First-principles data

| Crystal | Space group | System | Theory | Remark | Result |
|---|---|---|---|---|---|
| trigonal Sn₃Ti₂S₆Se₄ | P3m1 | neutral S monovacancy (site 2 of 6), 45 atoms/cell | rVV10 | doubtful: the moment doesn't fit the electron count, so bands are partly filled on this k-mesh | total magnetic moment per cell 1.642 Bohr magnetons; maximum site-projected spin moment 0.492 Bohr magnetons |
| monoclinic HfAg₂RbCsSe₄ | P2 | neutral Hf antisite on the Ag site (site 2 of 2), 36 atoms/cell | TM | - | total magnetic moment per cell 0.986 Bohr magnetons; maximum site-projected spin moment 0.262 Bohr magnetons |
| KNaSmNbO5 | P4/nmm | neutral K vacancy, 36-atom cell | DFT-PBEsol | - | total magnetic moment per cell 19 Bohr magnetons; maximum site-projected spin moment 4.886 Bohr magnetons |
| cubic Nb-Co-Al compound NbCo₄Al | F-43m | Ta substitutional on Nb, substituted fraction x = 1/4 | DFT-PBEsol | doubtful | total magnetic moment per cell 4.091 Bohr magnetons |